DFT results

MgZnSe2 [P-4m2] was studied in GW (G₀W₀@PBE), where its calculated band gap Eg equals 2.7 eV. PtCo6Mn [P4/mmm] (+1% uniaxial strain along [110]) was studied in GGA-PBEsol (remark: doubtful), where its calculated band gap Eg equals 0.0 eV. BaFCl [F-43m] was studied in GGA-PBE, where its calculated band gap Eg equals 6.2 eV. Within PBE0@PBE, lithium metaniobate [R3m] is found to have a calculated band gap Eg of 5.4 eV. As measured, LiNbO3 (R3c) has an optical gap of 3.72 eV (single crystal, nominally pure, congruent composition (Li-deficient), optical transmission edge).